Relaxed structures from a DFT study of the aqueous cleavage of the Ti-O bond of Ti(OH)3-OTi(OH)3 (a cluster model of TiO2) by HF; no further explicit waters

They can include metastable forms and fragments. Learned potentials proposed many of the starting structures.

The reactants' complex (1 F, 7 H, 7 O and 2 Ti atoms, singlet), relaxed in B3LYP-D4 in a continuum of water:
17
pbc="F F F"
O 0.932 2.98 -0.808
Ti -0.386 1.748 -0.54
O -1.767 2.036 -1.685
O -0.895 1.879 1.177
O 0.25 0.051 -0.852
Ti 0.877 -1.505 -0.27
O 0.825 -2.798 -1.536
O 2.605 -1.378 0.274
O -0.223 -1.975 1.187
F -1.531 -0.415 2.481
H 1.131 3.371 -1.675
H -2.673 2.278 -1.436
H -1.181 1.102 1.713
H 0.208 -2.821 -2.287
H 2.985 -0.602 0.717
H -0.174 -2.857 1.591
H -0.984 -1.093 1.948

The products' complex (1 F, 7 H, 7 O and 2 Ti atoms, singlet), relaxed in B3LYP-D4 in a continuum of water:
17
pbc="F F F"
O 2.664 -1.325 1.778
Ti 1.317 -0.701 0.758
O 0.55 0.713 1.558
O 1.877 -0.183 -0.923
O 0.024 -1.974 0.436
Ti -1.77 0.949 -1.255
O -0.178 1.191 -2.033
O -2.015 -0.786 -0.89
O -1.658 1.857 0.351
F -3.124 1.542 -2.296
H 2.967 -0.975 2.632
H -0.241 1.193 1.202
H 2.794 0.044 -1.148
H 0.641 0.717 -1.721
H -1.331 -1.324 -0.404
H -2.398 1.833 0.981
H -0.118 -2.771 0.973

An intermediate (1 F, 7 H, 7 O and 2 Ti atoms, singlet), relaxed in B3LYP-D4 in a continuum of water:
17
pbc="F F F"
O 1.155 0.08 1.789
Ti -0.225 -1.122 1.527
O 0.258 -2.816 2.001
O -1.675 -0.685 2.524
O -0.514 -0.97 -0.237
Ti -0.605 0.22 -1.639
O -1.325 1.864 -1.286
O 0.463 -0.014 -3.112
O 1.271 1.016 -0.75
F -2.103 -0.467 -2.42
H 1.285 0.602 2.597
H 0.94 -3.342 1.551
H -2.354 -0.038 2.271
H -0.801 2.647 -1.055
H 1.405 0.219 -3.089
H 1.482 1.951 -0.899
H 1.344 0.855 0.226

An intermediate (1 F, 7 H, 7 O and 2 Ti atoms, singlet), relaxed in B3LYP-D4 in a continuum of water:
17
pbc="F F F"
O 2.257 0.267 1.089
Ti 0.645 1.035 1.434
O 0.257 2.318 0.235
O 0.46 1.681 3.113
O -0.575 -0.319 0.997
Ti -0.764 -1.162 -1.075
O -1.037 -1.901 -2.715
O 0.976 -1.649 -0.869
O -1.008 0.629 -1.517
F -2.119 -2.06 -0.222
H 2.966 0.636 0.536
H -0.204 1.918 -0.552
H 0.993 1.415 3.881
H -1.894 -2.021 -3.154
H 1.587 -1.207 -0.247
H -1.151 0.858 -2.45
H -1.388 -0.438 1.517
